Task: estimate the DFT (r2SCAN) result for the (01-16) surface of Nd6O7Se2 (P-3m1).
Answer: γ_surf 0.74 J/m²

Task: estimate the DFT (r2SCAN) result for PtNi4 (I4/m).
Answer: incompressibility 224 GPa